CuAl3 [P4/nmm] by EAM (force field) => atomic volume 16 A^3/atom
ZrTiAs2 [P-3m1] by DFT-LDA (remark: without LO-TO splitting) => ω_max(Γ) 267 cm^-1
α-sodium cobalt oxide, +2% biaxial strain in the (0001) plane, other dimensions held by DFT-LDA => strain-induced change in total energy 10.01 meV atom⁻¹, average in-plane normal stress (+ tensile, − compressive) 8.632 GPa
Fe2Zn2Ge [P-3m1] by HSE (remark: without LO-TO splitting) => ω_max(Γ) 260 cm^-1